Calculations on F2 on fluorinated monoclinic HfO2(-111) with 18.3 F/nm² (not dissociated, surface concentration 0.76E14 cm-2) with r2SCAN+rVV10 (remark: not checked against measurements; the surface is metastable, as it has a lower form; at best metastable, as a reacted form is lower in r2SCAN+rVV10) yield an adsorbate binding energy Eb (more negative = stronger binding) of -0.22 eV.

With rev-vdW-DF2//r2SCAN+rVV10, we obtain for CF3COOH adsorbed on dried amorphous SiO2, with strained, exposed Si and 1.4 free OH per nm² (coverage 0.69 per nm², intact) (remark: the same calculation in r2SCAN+rVV10 missed its lab check; one small patch, and a learned potential made the glass; the surface is metastable, as it has a lower form; at best metastable, as a reacted form is lower in r2SCAN+rVV10) an adsorbate binding energy Eb (more negative = stronger binding) of -0.90 eV.

With rev-vdW-DF2, we obtain for CH3C(CH2)CH3 on the (110) surface of molybdenum (remark: this method missed its lab check) an adsorption energy ΔE_ads (exothermic negative) of -1.60 eV and an E_f (vs. CH4(g), H2(g)) of 1.70 eV.

Calculations on 3-hexyne adsorbed on Si(100)-(2×1), with one OH and one H on each dimer, and every OH on the same side of the row (not dissociated, surface concentration 0.85E14 cm-2) with HSE06-D3//r2SCAN+rVV10 (remark: not checked against measurements; at best metastable, as a reacted form is lower in r2SCAN+rVV10) yield an adsorbate binding energy Eb (more negative = stronger binding) of -0.67 eV.

Calculations on the AlH3 adsorbate on the Al/Ni-terminated NiAl(110) facet with RPBE//rev-vdW-DF2 (remark: the same calculation in rev-vdW-DF2 missed its lab check) yield an adsorption energy ΔE_ads (exothermic negative) of -1.62 eV and a formation energy relative to Al(s) and H2(g) of -0.32 eV.

Calculations on TiCl4 on F-passivated α-Al2O3(0001) with 5.1 terminal and 5.1 bridging F per nm² (not dissociated, surface concentration 0.73E14 cm-2) with ωB97M-V//r2SCAN+rVV10 (remark: not checked against measurements) yield an adsorbate binding energy Eb (more negative = stronger binding) of -0.84 eV.

Calculations on SiH2Cl2 adsorbate on IrSi(011) with Si termination, indexed with axes b < a < c with r2SCAN+rVV10//rev-vdW-DF2 (remark: the same calculation in rev-vdW-DF2 missed its lab check; some starts fell apart, so it may be short-lived) yield an adsorption energy ΔE_ads (exothermic negative) of -0.51 eV and a formation energy taking HCl(g), SiH4(g) and H2(g) as reference states of -2.18 eV.

With rev-vdW-DF2//r2SCAN+rVV10, we obtain for NH3 adsorbed on GaAs(100)-(2×2), ending in As-S pairs (coverage 0.78 per nm², intact) (remark: not checked against measurements) an adsorbate binding energy Eb (more negative = stronger binding) of -0.47 eV.

Calculations on N2O on bare TiO2 anatase (101) (not dissociated, surface concentration 0.86E14 cm-2) with RPBE-D3//r2SCAN+rVV10 yield an adsorbate binding energy Eb (more negative = stronger binding) of -0.34 eV.

Calculations on HCN adsorbed on Ir(111) with an C precoverage of 3.9 nm⁻² (1.03 nm² of surface per periodic cell) with r2SCAN+rVV10//rev-vdW-DF2 (remark: the same calculation in rev-vdW-DF2 missed its lab check on clean surfaces; the search may have missed a lower arrangement of the layer) yield an adsorption energy ΔE_ads (exothermic negative) of -1.19 eV and an adsorption energy penalty vs. the clean surface (positive = weaker binding) of 0.48 eV.

With RPA@PBEsol//r2SCAN+rVV10, we obtain for β-Si3N4(0001) with 6.0 Si-H and 6.0 NH per nm² and adsorbed HCl (not dissociated, surface concentration 0.67E14 cm-2) (remark: not checked against measurements) an adsorbate binding energy Eb (more negative = stronger binding) of -0.20 eV.

With optB88-vdW//rev-vdW-DF2, we obtain for HCHO adspecies on the Si termination of CoSi2(111) (remark: the same calculation in rev-vdW-DF2 missed its lab check) an adsorption energy ΔE_ads (exothermic negative) of -1.23 eV and a formation energy taking CH4(g), H2O(g) and H2(g) as reference states of 1.03 eV.

With rev-vdW-DF2//r2SCAN+rVV10, we obtain for RuO4 on 4H-SiC(0001) terminated by one OH group per surface Si atom (not dissociated, surface concentration 1.02E14 cm-2) (remark: not checked against measurements; the gap nearly closes, so it's sensitive to the cell and method; an idealized termination) an adsorbate binding energy Eb (more negative = stronger binding) of -0.28 eV.

Calculations on Ru(tmm)(CO)3 adsorbed on Ru(0001) precovered with 10.1 H per nm² (1.59 nm² cell, tmm: trimethylenemethane) with optB88-vdW//rev-vdW-DF2 (remark: the same calculation in rev-vdW-DF2 missed its lab check on clean surfaces; an adsorbed state may be short-lived; the search may have missed a lower arrangement of the layer) yield an adsorption energy ΔE_ads (exothermic negative) of -2.58 eV and an adsorption energy penalty vs. the clean surface (positive = weaker binding) of 0.64 eV.

With HSE06-D3//r2SCAN+rVV10, we obtain for N2O adsorbed on bare rutile SnO2(110) (coverage 0.78 per nm², intact) (remark: depends on the slab's thickness) an adsorbate binding energy Eb (more negative = stronger binding) of -0.59 eV.

Calculations on CoCp(CO)2 adsorbed on amorphous InGaZnO4 with 6.9 OH per nm² (not dissociated, surface concentration 0.86E14 cm-2) with HSE06-D3//r2SCAN+rVV10 (remark: not checked against measurements; one small patch, and a learned potential made the glass; the surface is metastable, as it has a lower form) yield an adsorbate binding energy Eb (more negative = stronger binding) of -0.91 eV.